r2SCAN, on the structure from r2SCANh, of the electrons alone, at long wavelengths run on LiNbO2 (P63/mmc) finished: index of refraction computed with r²SCAN = 2.867, birefringence Δn (r2SCAN) = 1.337